Calculations on trigonal NiAuCu3In (space group P3m1) with r2SCAN yield a V/N of 14 Å³ per atom.